Computed values

Within HSEsol, MgCdSi2As4 in I-4 is found to have a net moment of 0.0 μB per atom.